Compound, Symmetry, Method, Volume [Å³/atom]
NaY2S3, No. 164, DFT (r2SCAN), 22.0